First-principles data

According to r2SCAN, Mn2IrSi in I-4m2, #119 has a field gradient Vzz (Ir) of 9.72 ×10²¹ V/m², a field gradient's asymmetry (Ir) of 0.40, a quadrupole coupling size (Ir) of 192 MHz and a highest NQR line (Ir) of 98.4 MHz.
At the r2SCAN+rVV10 with HSE06 band edges level, interstitial Cu in PNF2 in Cmc21, #36 (in the growth environment that most promotes this defect) shows a formation energy with Fermi level at valence band top (charge +2) of -0.64 eV and a formation energy with Fermi level at valence band top (charge +1) of -0.76 eV.
According to r2SCAN, Ti(CO3)2 in P21/c, #14 has a hole polaron mass of 6.5 m_e.
At the r2SCAN level, Sc12Pt6Bi in Im-3, #204 shows a field gradient Vzz (Pt) of -43.4 ×10²¹ V/m² and a field gradient's asymmetry (Pt) of 0.90.
At the r2SCAN+rVV10 level, the 197Au Mössbauer spectrum of BaAuGeTe3 in P21/m, #11 shows a quadrupole splitting (Au) of -1.07 mm/s, a field gradient Vzz (Au) of -9.03 ×10²¹ V/m² and a field gradient's asymmetry (Au) of 0.88.
At the r2SCAN level, CaYAg in I4mm, #107 shows a volume of 29.2 Å³/atom.
At the r2SCAN+rVV10 level, Sr5Au2Bi5 in C2/m, #12 shows a field gradient Vzz (Au) of 32.2 ×10²¹ V/m², a field gradient's asymmetry (Au) of 0.14, a quadrupole coupling size (Au) of 426 MHz and a highest NQR line (Au) of 214 MHz.
According to r2SCAN, Cu2HgSnSe2S2 in Fmm2, #42 has a rms displacement at 298 K (Sn, a) of 0.105 Å, a rms displacement at 298 K (Sn, b) of 0.103 Å, a rms displacement at 298 K (Sn, c) of 0.098 Å, a rms displacement at 298 K (Se, a) of 0.117 Å, a rms displacement at 298 K (Se, b) of 0.108 Å and a rms displacement at 298 K (Se, c) of 0.106 Å.
At the r2SCAN level, the 197Au Mössbauer spectrum of LaAuInGa2 in Imm2, #44 shows a quadrupole splitting (Au) of -0.55 mm/s, a field gradient Vzz (Au) of -4.99 ×10²¹ V/m² and a field gradient's asymmetry (Au) of 0.45.
According to HSE06 with spin–orbit coupling, holes in AlOCl in Pmmn, #59 has a Seebeck coefficient at 600 K (doping 1e+18 per cm³) of 790 μV/K, a Seebeck coefficient at 600 K (doping 1e+19 per cm³) of 592 μV/K, a Seebeck coefficient at 600 K (doping 1e+20 per cm³) of 395 μV/K and a Seebeck coefficient at 600 K (doping 1e+21 per cm³) of 210 μV/K.
At the r2SCAN level, Ni2RuIrAl4 in R-3m shows a bulk over shear modulus of 2.92, a transverse sound speed of 2.82 km/s, a mean sound speed of 3.17 km/s and a Debye temperature of 405 K.
At the r2SCAN level, HfIr3B4 in P63/m, #176 shows a quadrupole coupling size (Ir) of 212 MHz and a highest NQR line (Ir) of 110 MHz.
According to r2SCAN+rVV10, CsHgI in P-3m1 has a quadrupole coupling size (Hg) of 18.9 MHz and a highest NQR line (Hg) of 9.45 MHz.
According to r2SCAN+rVV10 shifted to the HSE06 gap, C9H11N3S2 in P-1, #2 has a theoretical onset above band gap of 0.16 eV.
According to r2SCAN, the 193Ir Mössbauer spectrum of Fe2Rh5Ir2 in P-1, #2 has a quadrupole splitting (Ir) of 0.32 mm/s, a field gradient Vzz (Ir) of 1.96 ×10²¹ V/m² and a field gradient's asymmetry (Ir) of 0.65.
At the r2SCAN with spin–orbit coupling level, TaCoNi6 in P4/mmm, #123 shows an orbital moments (spins along c, Co) of 0.066 μB.